DFT results

Crystal; Space group; System; Functional; Remark; Result
Li2TeCl6; P-31m; sheet, 1 layer; rVV10; -; formation energy -1.29 eV per atom
N4 Sc1 Zr4; I4/m; O_N, 1 out of 16; hybrid DFT (HSE06); -; density of states within about 0.4 eV of the Fermi level 0.304 states/eV per atom
Mo1 Ta1 W6; P4/mmm; Nb_Ta, 1 out of 4; SevenNet-l3i5 (machine-learned potential); -; substitution energy 0.33 eV
titanium trisulfide (TiS₃); P2₁/m; Ge_S (site 2 of 3), 1 out of 24; DSH; doubtful; "calculated gap between filled and empty levels 0.000 eV; net spin moment of the cell 0.500 μB; largest spin moment on one atom 0.375 μB"
HfTaSSe3; P3m1; -; DFT (r2SCAN); -; density of states within about 0.4 eV of the Fermi level 0.346 states/eV per atom
(100) Al1 Au6 Pd2 surface; C2/m; 7.0 Å thick layer; DFT (r2SCAN); -; work function 4.95 eV
C3 Ge4 Si7; Cm; Ge_Si⁰ (site 3 of 7), 42 atoms per supercell; r²SCAN+SOC; -; density of states within about 0.4 eV of the Fermi level 0.073 states/eV per atom
TiSi3C4; Cm; (010) surface, 6.3 Å film; PET-OMat-S+D3(BJ) (machine-learned potential); -; surface energy 2.47 J/m²